DFT results

When Se2S in P1 (-3.6% biaxial strain in the (001) plane) is calculated with N12-SX, the calculated minimum vertical band gap is 2.405 eV and the hole conductivity effective mass (directional harmonic mean) is 1.346 mₑ.